Simulation summary

A kink in the step along [001] on the (110) surface of tantalum (Ta) in Im3̄m (from the unreconstructed (10 5 1̄) vicinal surface, kink spacing 8.2 Å, terrace width 7.0 Å) was studied in DFT-PBEsol, where its kink relaxation energy (unrelaxed minus relaxed) equals 23 meV and its number of extra broken bonds per kink relative to the straight step (3.41 Å cutoff) equals 1.